DFT results

Calculations on Ti diffusing along the (11-23)[1-100] STGB of hcp Ru with r²SCAN (remark: this method missed its lab check; may depend on the cell's width) yield a migration barrier of the Ti interstitial or interstitialcy (along [11-2-2]) of 0.94 eV.